DFT results

Compound; Space group; Case; Theory; Remark; Change in the work of rigid separation from the pure host value, per silicon atom [eV]; Peak cohesive stress in unrelaxed cleavage, approximated by the stress at r2SCAN's peak-stress opening [GPa]; Relative shift of the maximum traction from the pure-crystal value, estimated at the opening of maximum traction in r2SCAN [%]
cubic ruthenium aluminide (RuAl); Pm-3m, no. 221; brittle cleavage along a (110) sheet of Si solutes occupying Ru lattice sites, Si sheet, 1.99 per nm² or 1 per 4 primitive cells of the plane, charge-balanced cell, separation between atomic planes 2.11 Å apart, outermost atoms Ru and Al on either side; RPBE on rescaled r2SCAN geometries; "not checked against measurements; may be of another magnetic state"; -1.05; 28.1; -6.5